Computed values

crystal; case; functional; remark; minimum N-Si distance between adsorbate N and surface Si [Å]; minimum Si-N distance between adsorbate Si and surface N [Å]; minimum H···N distance of the N–H···N hydrogen bonds donated by the adsorbate [Å]; largest change in d(Si–N) from the free to the adsorbed molecule [Å]; largest change in d(C–N) from the free to the adsorbed molecule [Å]; largest change in d(N–H) from the free to the adsorbed molecule [Å]
SiH2(NHtBu)2 adsorbed on bare β-Si3N4(0001); associative (non-dissociative) adsorption at 0.67 nm⁻²; r2SCAN+rVV10; "partly dissociated, with a bond stretched by over 18%; the surface is metastable, as it has a lower form; at best metastable, as a reacted form is lower in r2SCAN+rVV10"; 1.74; 1.75; 1.81; 0.446; 0.092; 0.029